formula & space group & theory & average electron effective mass [m_e] \\
\hline
ZnHfN$_2$ & I-42d & HSE06 hybrid DFT & 0.59 \\